DFT results

| formula | symmetry | case | functional | remark | result |
|---|---|---|---|---|---|
| C11b NbSi2 | I4/mmm, tetragonal | Re_Nb, site fraction 1/9 | PBE | - | average DOS within approximately ±0.4 eV of the Fermi level 0.292 states/eV per atom |
| MoAsP | Cm | - | revPBE | - | average DOS within approximately ±0.4 eV of the Fermi level 0.328 states/eV per atom |
| NbMoN2 | P-6m2 | C substituting for N (next to 3 Mo and 3 Nb), 25% C | PBEsol | - | average DOS within approximately ±0.4 eV of the Fermi level 0.291 states/eV per atom |
| Bi3GaBr3 | Pm-3m | - | PBE | - | average DOS within approximately ±0.4 eV of the Fermi level 0.533 states/eV per atom |
| hexagonal WZrS4 | P-6m2, hexagonal | W_i^0, supercell of 24 atoms | GFN1-xTB (tight binding) | - | average DOS within approximately ±0.4 eV of the Fermi level 0.451 states/eV per atom |
| tetragonal Nb4NiSi | P4/mcc, tetragonal | Pt_Ni, site fraction 1/4 | SCAN | - | average DOS within approximately ±0.4 eV of the Fermi level 0.787 states/eV per atom |
| ZrTiN2 | P4/mmm | Hf substituting for Zr, 25% Hf | PBEsol | - | average DOS within approximately ±0.4 eV of the Fermi level 0.419 states/eV per atom |
| CrSi | P213 | neutral Cr vacancy, 32-atom cell | r²SCAN | - | average DOS within approximately ±0.4 eV of the Fermi level 0.838 states/eV per atom |
| beta-SrSi2 | - | - | r2SCAN+rVV10 | - | average DOS within approximately ±0.4 eV of the Fermi level 0.285 states/eV per atom |
| monoclinic Ta2W3Ge5Si5 | Cm, monoclinic | - | PBEsol | - | average DOS within approximately ±0.4 eV of the Fermi level 0.246 states/eV per atom |
| cubic Ti3InN4 | Pm-3m, cubic | C_N (next to 6 Ti), site fraction 1/16 | PBE | - | average DOS within approximately ±0.4 eV of the Fermi level 0.436 states/eV per atom |
| Ti2GeSi3 | C222 | Ga substituting for Si (next to 3 Ge, 6 Si and 5 Ti), 1 in 12 | PBEsol | - | average DOS within approximately ±0.4 eV of the Fermi level 0.396 states/eV per atom |
| trigonal Ga3AsSb2 | P3m1, trigonal | Sb_i^0, supercell of 24 atoms | PBE | - | average DOS within approximately ±0.4 eV of the Fermi level 0.144 states/eV per atom |
| Nb8Ni2SnSi | P422 | - | PBEsol | - | average DOS within approximately ±0.4 eV of the Fermi level 0.861 states/eV per atom; ΔE_mix vs. P4/mcc Nb4NiSi and P4/mcc Nb4NiSn 24.43 meV per atom |
| Ba2LaCu3O6 | P4/mmm | - | PBEsol | - | average DOS within approximately ±0.4 eV of the Fermi level 0.253 states/eV per atom |
| orthorhombic Nb7MoN8 | Pmm2, orthorhombic | - | rev-vdW-DF2 | - | average DOS within approximately ±0.4 eV of the Fermi level 0.217 states/eV per atom |
| cubic Li2CdPb | Fm-3m, cubic | - | PBE+D3(BJ) | doubtful | average DOS within approximately ±0.4 eV of the Fermi level 0.264 states/eV per atom |
| dhcp Al | - | (0001) biaxial strain, ε∥ = +2% | r2SCAN+D3(BJ) | - | average DOS within approximately ±0.4 eV of the Fermi level 0.362 states/eV per atom |
| tetragonal CaN2 | I4/mmm, tetragonal | C_N, site fraction 1/16 | MS2 | - | average DOS within approximately ±0.4 eV of the Fermi level 0.437 states/eV per atom |
| orthorhombic Zr2Pt2Si3Ge | Pmm2, orthorhombic | - | LDA | - | average DOS within approximately ±0.4 eV of the Fermi level 0.510 states/eV per atom |
| hexagonal NaPt3B | P6/mmm, hexagonal | V_Na^0 (14-fold site), supercell of 30 atoms | r²SCAN | - | average DOS within approximately ±0.4 eV of the Fermi level 0.282 states/eV per atom |
| tetragonal HfPdBi | I4mm, tetragonal | Hf_Bi^0, supercell of 27 atoms | PBE | - | average DOS within approximately ±0.4 eV of the Fermi level 0.623 states/eV per atom |
| orthorhombic ZrTa2C3 | Pmmn, orthorhombic | N_C (next to 2 Ta and 4 Zr), 16.7% N-doped | PBE | - | average DOS within approximately ±0.4 eV of the Fermi level 0.297 states/eV per atom |
| (11-20) NiAs-type CrTe surface | - | 6.0 Å thick layer | PBE | - | average DOS within approximately ±0.4 eV of the Fermi level 0.515 states/eV per atom; spin polarization near the Fermi level 45.39 %; highest spin magnetic moment among all atomic sites 4.283 μB |
| orthorhombic Mo3ReS8 | Pmm2, orthorhombic | Cl_S (site 1 of 4), 12.5% Cl-doped | r²SCAN | - | average DOS within approximately ±0.4 eV of the Fermi level 0.419 states/eV per atom |
| SnPtSe4 | P-3m1 | P substituting for Se (next to 3 Pt), 25% P | PBE | - | average DOS within approximately ±0.4 eV of the Fermi level 0.313 states/eV per atom |
| TaNbP2 | Imm2 | neutral P interstitial, 32-atom cell | PBEsol | - | average DOS within approximately ±0.4 eV of the Fermi level 0.325 states/eV per atom |
| triclinic MgAl4 | P-1, triclinic | Pb_Mg, site fraction 1/7 | PBEsol | - | average DOS within approximately ±0.4 eV of the Fermi level 0.405 states/eV per atom |
| InGaAsSb | P3m1 | Si substituting for Ga, 1 in 9 | TPSS | - | average DOS within approximately ±0.4 eV of the Fermi level 0.164 states/eV per atom |
| hexagonal YAuSn | P6_3mc, hexagonal | Cd_Au, 8.33% Cd-doped | LDA | - | average DOS within approximately ±0.4 eV of the Fermi level 0.272 states/eV per atom |
| hexagonal TaAl5 | P6_322, hexagonal | Hg_Al (site 2 of 3), 10% Hg-doped | r2SCAN+SOC | - | average DOS within approximately ±0.4 eV of the Fermi level 0.458 states/eV per atom |
| Al5BN4P2 | P3m1 | Se substituting for P (3-fold site), 1 in 8 | PBE+D3 | - | average DOS within approximately ±0.4 eV of the Fermi level 0.115 states/eV per atom |